Simulation summary

Bi₂CeCu₂O₄S₂ (space group I4/mmm, tetragonal) / DFT-r2SCAN / number of electrons in occupied 6p states per Bi atom: 1.4 / centre of gravity of the occupied Bi 6p states with respect to the Fermi energy: -5.26 eV / number of electrons in occupied 3d states per Cu atom: 9.7 / centre of gravity of the occupied Cu 3d states with respect to the Fermi energy: -2.08 eV / number of electrons in occupied 2p states per O atom: 4.8 / centre of gravity of the occupied O 2p states with respect to the Fermi energy: -4.22 eV
Li₂S₄SbY (space group Imma, orthorhombic) / DFT-r2SCAN / density of states effective mass for electrons: 1.3 m_0 / CB effective density of states at 300 K: 3.7e+19 per cm³ / energy distance from the lowest conduction band to the next: 0.00 eV / effective mass of holes: 0.47 m_0 / hole density-of-states effective mass: 0.54 m_0 / valence-band effective DOS at 300 K: 1e+19 per cm³
As₄Cu₃F₆O₆ (space group I23, cubic) / r2SCAN+U / mean combined spin moment of each Cu atom and the polarization it induces: 1 μB
HoNiAl intermetallic (space group P6̄2m, hexagonal) / DFT-r2SCAN / Drude plasma frequency: 4.07 eV / RMS Fermi velocity: 3.81 ×10⁵ m/s / ρ·λ: 12.3 ×10⁻¹⁶ Ω m² / ωp,min: 3.35 eV / largest principal plasma frequency: 5.22 eV / ρ × λ (best axis): 7.96 ×10⁻¹⁶ Ω m²